r2SCAN run on (110)-oriented cubic Co₂TiSc surface (Fm3̄m, cubic), 4.3 Å film (remark: doubtful) finished: average DOS within approximately ±0.2 eV of the Fermi level = 0.871 states/eV per atom, DOS spin polarization near EF = -35.61 %, maximum site-projected spin moment = 0.962 Bohr magnetons
BEEF-vdW run on monoclinic MnKF₂Cl₂ (C2/m, monoclinic) (remark: not the ground state) finished: maximum site-projected spin moment = 3.645 Bohr magnetons
r2SCAN+SOC run on SrPdCuGe2 (I-4m2), Zn substituting for Ge, 1 in 10 finished: average DOS within approximately ±0.4 eV of the Fermi level = 0.430 states/eV per atom
r2SCAN run on (101̄1)-oriented ilmenite-type sodium manganese trichloride surface, 10.8 Å film finished: valence band maximum below the vacuum level = 5.87 eV
PBEsol run on (110)-oriented tetragonal Al₅AuRu₄ surface (P4/mmm, tetragonal), 8.6 Å film finished: WF = 4.83 eV
r2SCAN+D3(BJ)-ATM run on (010)-oriented monoclinic Zr₂N₂O surface (C2/m, monoclinic), 6.4 Å film finished: CBM depth below vacuum = 2.94 eV
PBEsol run on (110)-oriented tetragonal NiRh₅ surface (P4/mmm, tetragonal), 3.8 Å film finished: average DOS within approximately ±0.2 eV of the Fermi level = 2.241 states/eV per atom
PBEsol run on tetragonal NaRb₅O₂Te (P4/mmm, tetragonal), chlorine atom occupying a tellurium lattice site, 1 in 4 (remark: doubtful: the moment doesn't fit the electron count, so bands are partly filled on this k-mesh) finished: net spin magnetization integrated over the cell = 0.750 Bohr magnetons, maximum site-projected spin moment = 0.009 Bohr magnetons
r2SCAN+D3(BJ) run on montroydite (mercury(II) oxide) (Pnma, orthorhombic), cadmium atom occupying a mercury lattice site, 1 in 16 finished: unit cell dimension a = 6.663 Å, unit-cell parameter b = 5.477 Å, c = 3.516 Å, average distance from the dopant site to its 2 nearest neighbors = 2.118 Å, ΔV_atom/V_atom = -1.403 %
GAM run on HfTiS2Se2 (P3m1), Te substituting for S (site 2 of 4), 1 in 12 (remark: doubtful: it includes the strain energy of another functional's geometry) finished: substitution energy E_sub = 1.35 eV
r2SCAN run on stannite copper cadmium germanium selenide, sodium atom occupying a germanium lattice site, 1 in 4 finished: unit cell dimension a = 5.766 Å, c = 11.31 Å, average distance from the dopant site to its 4 nearest neighbors = 2.683 Å, ΔV_atom/V_atom = 1.752 %
PBEsol run on V2FeGa (Ama2), (110) surface, 5.6 Å film (remark: doubtful) finished: average nearest-neighbor distance ⟨dNN⟩ = 2.312 Å, extent of the slab's atomic coordinates along the surface normal = 4.600 Å, closest atom–atom distance = 2.107 Å
HISS run on hexagonal Ta₃CN₂ (P6̄m2, hexagonal), sulfur atom occupying a nitrogen lattice site (site 1 of 2), 1 in 16 finished: average DOS within approximately ±0.4 eV of the Fermi level = 0.243 states/eV per atom
HSE06 run on rhombohedral Sn₂Zn₃CdO₈ (R3̄m, rhombohedral), neutral zinc-on-tin antisite defect, 28-atom cell, from the pure elements (remark: doubtful: it includes the strain energy of another functional's geometry) finished: defect formation enthalpy ΔHf = 4.17 eV
LDA run on cubic NpTe (neptunium monotelluride) (Fm3̄m, cubic), yttrium atom occupying a neptunium lattice site, 1 in 16 finished: average DOS within approximately ±0.4 eV of the Fermi level = 3.404 states/eV per atom, DOS spin polarization near EF = 85.54 %, net spin magnetization integrated over the cell = 66.13 Bohr magnetons, maximum site-projected spin moment = 3.866 Bohr magnetons
PBEsol run on trigonal ordered Ta₁.₇₅Nb₀.₂₅C (P3m1, trigonal), germanium atom occupying a carbon lattice site (site 4 of 4), 1 in 16 finished: calculated energy gap between occupied and unoccupied states = 0.000 eV
HSE06 run on monoclinic PtCs₂P₂ (C2/c, monoclinic), arsenic atom occupying a phosphorus lattice site, 1 in 12 finished: calculated largest energy gap near the Fermi level = 1.459 eV, calculated energy gap between occupied and unoccupied states = 1.459 eV
HSE06 run on (101̄0)-oriented trigonal Pd₂LaMgGe₂ surface (P3̄m1, trigonal), 11.2 Å film finished: average DOS within approximately ±0.2 eV of the Fermi level = 0.471 states/eV per atom
PET-MAD-S 1.6 (machine-learned potential) run on monoclinic Al₆NP₃As₂ (Pm, monoclinic) finished: GH = 47.31 GPa, Hill-averaged Young's modulus = 119.7 GPa, largest normal-mode wavenumber at the simulation cell's Brillouin-zone center = 627.6 cm⁻¹, Poisson's ratio from the Hill-averaged bulk and shear moduli = 0.265, empirical-model Hv = 7.144 GPa, polycrystalline longitudinal elastic wave velocity vl = 7.011 km/s
LDA+U run on triclinic NiCO₅ (P1, triclinic), 2D slab, 2 layers (remark: doubtful: the run may have ended in a false, metastable or unconverged electronic or spin state) finished: maximum site-projected spin moment = 1.521 Bohr magnetons
PBEsol run on Sc2ZrN3 (Immm), (001) surface, 4.8 Å film finished: surface energy per unit area = 2.95 J/m^2
r2SCAN run on hexagonal Ti₄C₂PSe (P6̄m2, hexagonal) finished: unit cell dimension a = 3.227 Å, c = 11.54 Å
r2SCAN+D3(BJ) run on (112̄0)-oriented rhombohedral ZnCd₄S₄Te surface (R3m, rhombohedral), 8.3 Å film finished: CBM depth below vacuum = 3.98 eV
DD-PBE0 run on monoclinic Zn₂HgCd₃Se₆ (Cm, monoclinic), neutral cadmium vacancy (site 2 of 3), 36-atom cell (remark: doubtful) finished: net spin magnetization integrated over the cell = 2 Bohr magnetons